Calculated properties

compound & symmetry & functional & result \\
\hline
tetragonal ZnIr$_4$Y$_2$Si$_3$ & P$\bar{4}$m2 & r2SCAN & electrons per atom (filled shells, Y 4d) 2.1; band centre from the Fermi level (filled shells, Y 4d) -3.07 eV; electrons per atom (filled shells, Ir 5d) 8.2; band centre from the Fermi level (filled shells, Ir 5d) -3.34 eV; electrons per atom (filled shells, Zn 3d) 9.9; band centre from the Fermi level (filled shells, Zn 3d) -7.59 eV \\
orthorhombic PdCuS$_2$ & Pmna & r2SCAN & shear modulus 15.1 GPa; Young's modulus 42.9 GPa; Poisson ratio 0.43; density 5.30 g/cm³; hydrostatic bulk modulus 88.5 GPa; universal anisotropy index 12 \\
trigonal Ga$_2$InNaCl$_8$ & P$\bar{3}$ & r2SCAN+rVV10 shifted to the HSE06 gap & refractive index at long wavelengths 1.79; electronic permittivity 3.20; refractive index at 589 nm 1.83; birefringence at long wavelengths 0.012; birefringence at 589 nm 0.014; Abbe number 30 \\
monoclinic TcCoCl$_6$ & C2/m & r2SCAN+U+rVV10 & electron density of states mass 12 m_e; effective density of conduction states at 300 K 1.1e+21 per cm³; distance to the next conduction band of its spin 0.02 eV; hole mass 4.9 m_e; hole density of states mass 4.2 m_e; effective density of valence states at 300 K 2.1e+20 per cm³ \\
orthorhombic Cu$_4$Lu$_3$Si$_4$ & Immm & r2SCAN & nearest neighbours (Cu–Si) 2.41 Å; nearest neighbours (Si–Si) 2.41 Å; nearest neighbours (Lu–Si) 2.86 Å; nearest neighbours (Lu–Cu) 2.89 Å \\
monoclinic C$_2$H$_6$N$_4$NaO$_4$P & C2/c & r2SCAN+rVV10 & shear modulus 11.1 GPa; Young's modulus 29.3 GPa; Poisson ratio 0.32; density 2.00 g/cm³; hydrostatic bulk modulus 23.3 GPa; universal anisotropy index 4.4 \\
orthorhombic AlMo$_{12}$Ge$_3$ & Pmmm & r2SCAN & reflectance (450 nm) 59 %; reflectance (550 nm) 58 %; reflectance (633 nm) 59 %; reflectance (650 nm) 59 % \\
hexagonal RuYLa & P$\bar{6}$2m & r2SCAN & electrons per atom (filled shells, La 5d) 2.1; band centre from the Fermi level (filled shells, La 5d) -1.95 eV; electrons per atom (filled shells, La 4f) 0.2; band centre from the Fermi level (filled shells, La 4f) -1.49 eV; electrons per atom (filled shells, Y 4d) 1.9; band centre from the Fermi level (filled shells, Y 4d) -1.89 eV \\
tetragonal V$_2$TiHfGe$_2$ & I4mm & r2SCAN & nearest neighbours (V–V) 2.59 Å; nearest neighbours (V–Ge) 2.61 Å; nearest neighbours (Ti–Ge) 2.66 Å; nearest neighbours (Hf–Ge) 2.67 Å \\
C7H5ClN2O & P21/c & r2SCAN & r2SCAN gap without the coupling 3.45 eV \\
tetragonal Sn$_5$Mg$_4$ & I4/mmm & r2SCAN & mean Bader charge (Mg) 1.04 e; mean Bader charge (Sn) -0.83 e \\
Pd3Au2Al2 & C2/m & r2SCAN & interband ε2 (3 eV) 9.6; interband ε2 (5 eV) 6.4 \\
tetragonal Y$_4$CAsS$_2$ & I4/mmm & r2SCAN & permittivity at 633 nm (ε1) 4.1; permittivity at 633 nm (ε2) 7.9 \\
Y2Pt3ZnAl4 & P-4m2 & r2SCAN & colour CIELAB (L*) 81; colour CIELAB (a*) 2; colour CIELAB (b*) 12; colour CIELAB (C*) 12 \\
monoclinic Ag$_2$Br$_3$ & C2/m & r2SCAN+rVV10 & resistivity times mean free path along worst axis 365 ×10⁻¹⁶ Ω m²; spin polarisation of current -15 % \\
tetragonal NiFeScP$_2$ & I$\bar{4}$m2 & r2SCAN & electrons per atom (filled shells, P 3p) 3.8; band centre from the Fermi level (filled shells, P 3p) -5.59 eV \\
hexagonal ZnTa$_4$C$_2$As & P$\bar{6}$m2 & r2SCAN & unscreened plasma energy of free electrons 3.60 eV; least unscreened plasma energy over polarisations 3.49 eV; lowest plasmon 21.57 eV; sunlight absorbed by an opaque piece 45 %; daylight through a 10 nm film 24 %; width of hyperbolic range 0.00 eV \\
monoclinic Hf$_4$CaSr$_3$O$_{12}$ & Pm & r2SCAN & elastic constant (C11) 283 GPa; elastic constant (C12) 99.2 GPa; elastic constant (C13) 118 GPa; elastic constant (C22) 305 GPa; elastic constant (C23) 95.3 GPa; elastic constant (C33) 290 GPa \\
trigonal Ga$_5$PtLa$_3$O$_{14}$ & P321 & r2SCAN shifted to the HSE06 gap & refractive index at 589 nm (across c) 1.97; refractive index at 589 nm (along c) 2.02 \\
rhombohedral AuNi$_2$Si$_4$ & R$\bar{3}$m & r2SCAN & states at the Fermi level 0.20 per eV per atom \\
monoclinic AgPd$_2$Mg$_8$ & C2/m & r2SCAN & mean Bader basin volume (Mg) 7.8 Å³; mean Bader basin volume (Pd) 48.8 Å³; mean Bader basin volume (Ag) 46.7 Å³ \\
SrIrSn & C2/m & r2SCAN & reflectance (450 nm) 42 %; reflectance (550 nm) 48 %; reflectance (633 nm) 51 %; reflectance (650 nm) 50 % \\
orthorhombic Sn$_2$Co$_2$Zr & Pmmn & r2SCAN & formation energy -0.23 eV/atom \\
tetragonal Zn$_3$AuRh$_2$ & P4/mmm & r2SCAN & colour CIELAB (L*) 81; colour CIELAB (a*) 0.00; colour CIELAB (b*) 5; colour CIELAB (C*) 5 \\
monoclinic ZnLi$_2$SiSe$_4$ & Pc & r2SCAN & distance to the next valence band 0.02 eV \\
monoclinic CsN$_2$H$_6$Te & C2/c & r2SCAN+rVV10 & states at the Fermi level per eV per atom of its element (N 2p) 0.001; states at the Fermi level per eV per atom of its element (H 1s) 0.00; states at the Fermi level per eV per atom of its element (Te 5s) 0.010; states at the Fermi level per eV per atom of its element (Te 5p) 0.11 \\
Pd12CuZn3 & P4/mmm & r2SCAN & mean Bader basin volume (Pd) 15.5 Å³; mean Bader basin volume (Cu) 11.2 Å³; mean Bader basin volume (Zn) 11.1 Å³ \\
monoclinic HfInCuTe$_3$ & P2$_1$/m & r2SCAN with spin–orbit coupling & valence spin splitting 0.00 meV; valence spin splitting coefficient α 0.00 eV Å; conduction spin splitting 0.00 meV; conduction spin splitting coefficient α 0.00 eV Å \\
trigonal VCa$_2$K$_3$F$_9$ & P$\bar{3}$m1 & r2SCAN+U & quadrupole coupling size (V) 0.186 MHz; highest NQR line (V) 0.040 MHz \\
monoclinic CaB$_2$F$_8$ & C2/m & r2SCAN & electrons per atom (filled shells, B 2p) 0.8; band centre from the valence band top (filled shells, B 2p) -4.34 eV; electrons per atom (filled shells, F 2p) 5.6; band centre from the valence band top (filled shells, F 2p) -2.03 eV \\
hexagonal CuPt$_3$Sc$_3$Ge$_2$ & P$\bar{6}$2m & r2SCAN & mean Bader basin volume (Sc) 10.7 Å³; mean Bader basin volume (Pt) 22.3 Å³; mean Bader basin volume (Cu) 11.9 Å³; mean Bader basin volume (Ge) 19.4 Å³ \\
trigonal InCaNaBr$_6$ & P$\bar{3}$1c & r2SCAN+rVV10 & energy above hull 14 meV/atom; cohesive energy 3.25 eV/atom; density 3.95 g/cm³ \\